Formula & Space group & Theory & Remark & Energy of formation [eV/atom] \\
\hline
In2SSe2 & Cm, monoclinic & LAK & doubtful: it includes the strain energy of another functional's geometry & -0.77 \\
SrPbF6 & P312 & r2SCAN & - & -2.91 \\
AgLaSrSe3 & Cmcm, orthorhombic & BEEF-vdW & - & -1.59 \\
AlSrSi & P4/nmm, tetragonal & N12 & - & -0.32 \\
Sn3Hf2S10 & P-3m1, trigonal & optB88-vdW & doubtful: it includes the strain energy of another functional's geometry & -1.03 \\
MgCu2SnS4 & P-42m & PET-OMat-S (machine-learned potential) & - & -0.61 \\
ordered V2CS0.5Se0.5 & P-6m2, hexagonal & LDA & - & -0.78 \\
Pb3HgSe4 & P-43m, cubic & GAM & - & -0.26 \\
MgSiS3 & R-3, rhombohedral & mBEEF & - & -0.90 \\
CaGa2Al2 & P4/nmm & HSE06 & - & -0.33 \\
Sr8IrRu3 & Pm-3m & r2SCAN & - & 0.39 \\
LiNi4Sb & C2/m, monoclinic & PBEsol & - & -0.16 \\
LaRuRh & Imma & OFR2 & doubtful: it includes the strain energy of another functional's geometry & -0.42 \\
Zn2Ni2LaMg & P-3m1, trigonal & rev-vdW-DF2 & - & -0.32 \\
PtAuTiMg & F-43m, cubic & OFR2 & - & -0.67 \\
ordered Cd0.2Hg0.4Zn0.4Te & R3m, rhombohedral & r2SCAN+SOC & doubtful: it includes the strain energy of another functional's geometry & -0.40 \\
ordered Al1.5Ga0.5S3 & P1, triclinic & PBEsol & - & -0.97 \\
HfGaAl2 & I4/mmm & PBEsol & - & -0.45 \\
AlTaF6 & Fm-3m, cubic & MS-PBEl & - & -2.59 \\
In2Sc & P6/mmm, hexagonal & OFR2 & - & -0.35 \\
V8Rh & I4/mmm & PET-OMat-S (machine-learned potential) & - & -0.17 \\
BeZn3SeTeS2 & Pmm2 & r2SCAN & - & -0.82 \\
Y3TiB8 & P6/mmm & r2SCAN & - & -0.69 \\
KCsAsH & P3m1, trigonal & rSCAN & doubtful: it includes the strain energy of another functional's geometry & -0.40 \\